PBE+D3(BJ) run on MoSSe in P-6m2, -1.5% biaxial strain in the (0001) plane finished: (0001) out-of-plane strain = 0.564 %
PBE run on InGaO3 in P6_3/mmc, -0.8% biaxial strain in the (0001) plane finished: (0001) out-of-plane strain = 0.743 %
r2SCAN run on Pd6GeSi2 in P-62m, +3% biaxial strain in the (0001) plane finished: (0001) out-of-plane strain = -5.307 %
PBE run on In2Ga3Sb5 in R3m, -2% biaxial strain in the (0001) plane finished: (0001) out-of-plane strain = 1.056 %
PBE run on Tl2MnCoBr6 in P-3m1, +1.5% biaxial strain in the (0001) plane finished: (0001) out-of-plane strain = -0.066 %
PBE run on NbTa2O6 in P-3m1, +1.2% biaxial strain in the (0001) plane finished: (0001) out-of-plane strain = -1.607 %
PBE+D3(BJ) run on W2Mo2Se7Te in P3m1, -1.5% biaxial strain in the (0001) plane finished: (0001) out-of-plane strain = 0.620 %
PBE run on TiAl3C3 in P6_3/mmc, -1% biaxial strain in the (0001) plane finished: (0001) out-of-plane strain = 0.565 %
LDA run on MnTe in P63/mmc, +1.2% biaxial strain in the (0001) plane finished: (0001) out-of-plane strain = -0.686 %
PBEsol run on δ2-molybdenum mononitride, +0.75% biaxial strain in the (0001) plane finished: (0001) out-of-plane strain = -0.448 %
r2SCAN run on K2CaC2O6 in R-3m, +3% biaxial strain in the (0001) plane finished: (0001) out-of-plane strain = -3.401 %
PBE+D3(BJ) run on HfZrS4 in P-3m1, +1.2% biaxial strain in the (0001) plane finished: (0001) out-of-plane strain = -0.486 %